First-principles data

Q: What does PBEsol give for HfNiGeSi (space group Pm)?
A: The ⟨d⟩ from the Hf site to its 12 NNs is 2.902 Å.